DFT-HSE06 predicts that a neutral vacant Ni site (VNi) (site 3 of 3) in Y2Ni4ZnAs3 (P-4m2, No. 115) (30-site supercell) has a DOS within ~0.4 eV of EF of 0.375 states/eV per atom.
r²SCAN+SOC gives Zr3Pt3ZnAl2 (Amm2, No. 38) (remark: doubtful: it includes the strain energy of another functional's geometry) a heat of formation of -1.07 eV/atom.
DFT-r2SCAN gives a (10-10)-oriented surface of K4ZnSb2 (R-3m, No. 166) (6.9 Å thick film) an average nearest-neighbour interatomic distance of 3.022 Å, an extent of the slab's atomic coordinates along the surface normal of 7.794 Å and a shortest interatomic contact of 2.438 Å.
DFT-r2SCAN gives Ta5NbW3Ru3 (Pm) (remark: doubtful: the average over energy may be far from the value at the Fermi level itself, and can even change the other way) a DOS within ~0.4 eV of EF of 0.408 states/eV per atom.
rev-vdW-DF2 predicts that a (1 0 0)-oriented surface of Ta4AlGe (I422, No. 97) (12.5 Å thick film) (remark: doubtful: it includes the strain energy of another functional's geometry) has a surface energy of 2.81 J/m².
vdW-DF predicts that a (1 0 0)-oriented surface of KIO2F2 (Pca2_1, No. 29) (4.1 Å thick film) (remark: doubtful: it includes the strain energy of another functional's geometry) has a surface energy of 0.35 J/m².
PBEsol+U+SOC predicts that a (0 1 0)-oriented surface of MoInO4 (Cmmm, No. 65) (6.8 Å thick film) has a magnetic moment of 0.16 μ_B/atom.
DFT-r2SCAN predicts that Ag at the Mg position (AgMg) (next to 3 In, 3 Ir, 4 Mg and 1 Ni) in Mg4IrNiIn2 (P-6m2, No. 187) (substitution level 1/16) has a substitution energy of 0.33 eV.
DFT-r2SCAN predicts that a (1 0 0)-oriented surface of Ta5Co (Cmmm, No. 65) (9.1 Å thick film) has an average nearest-neighbour interatomic distance of 2.685 Å, an extent of the slab's atomic coordinates along the surface normal of 6.995 Å and a shortest interatomic contact of 2.527 Å.
DFT-r2SCAN gives a (1 0 0)-oriented surface of AgPS (Pnma, No. 62) (5.9 Å thick film) an ionization potential of 4.74 eV.
BEEF-vdW predicts that P at the As position (PAs) in SrPdCuAsSb (Cmme, No. 67) (substitution level 1/6) has a DOS within ~0.4 eV of EF of 0.440 states/eV per atom.
DFT-r2SCAN predicts that K2HgGeSe4 (I-42m) has a heat of formation of -0.83 eV/atom.
DFT-HSE06 gives a (10-10)-oriented surface of Y3Co2 (P-3m1, No. 164) (11.9 Å thick film) a DOS within ~0.2 eV of EF of 0.525 states/eV per atom.
DFT (LDA) predicts that a (0 1 0)-oriented surface of Pb4SSeTe2 (C2/m, No. 12) (4.4 Å thick film) has a conduction band minimum below the vacuum level of 3.49 eV.
DFT-PBEsol predicts that a (0 0 1)-oriented surface of SrZnCl4 (I4_1/a, No. 88) (10.7 Å thick film) has an ionization potential of 7.57 eV.
vdW-DF3-opt1 predicts that a (0 0 1)-oriented surface of Ba2Sr3Ca4 (C2/m, No. 12) (8.6 Å thick film) has a DOS within ~0.2 eV of EF of 1.474 states/eV per atom.